Calculations on a rock-salt scandium monoantimonide(001) slab [Fm$\bar{3}$m] (17.7 Å slab) with RPBE yield an E$_{vac}$ − E$_F$ of 4.21 eV.

With r²SCAN+rVV10, we obtain for ordered InAs$_{0.5}$P$_{0.5}$ [P3m1] a computed direct gap E$_g$,dir of 0.505 eV.

With PBE+D3(BJ), we obtain for a $\mathrm{Se_{S}}$ center (next to 3 Mo) in ZrMoS$_4$ [P$\bar{6}$m2] (1 of 16 replaced) (remark: doubtful) a D(E) averaged from about 0.4 eV below to about 0.4 eV above E$_F$ of 0.187 states/eV per atom.

With GGA-PBEsol, we obtain for a Ca$_3$MnO$_4$(010) slab [C2/m] (8.3 Å slab) (remark: doubtful) a maximum spin magnetic moment on a single atom of 3.811 μ_B.

Calculations on InGaSeTe [R3m] with PET-MAD-S 1.6+D3(BJ) (machine-learned potential) yield an elastic stiffness coefficient c$_{44}$ of 10.40 GPa.

Calculations on WPtTe$_4$ [P2$_1$/m] with r²SCAN+D3(BJ) yield a computed electronic band gap of 0.00 eV.

Calculations on AgSn$_2$ [Fm$\bar{3}$m] with optB86b-vdW (remark: doubtful) yield a D(E) averaged from about 0.2 eV below to about 0.2 eV above E$_F$ of 0.573 states/eV per atom and a ⟨v$_F$⟩ of 9.967 10⁵ m/s.

Calculations on the (010) surface of IrPtSi2 [P21/m] (5.3 Å film) with GGA-PBE yield an E$_{vac}$ − E$_F$ of 4.91 eV.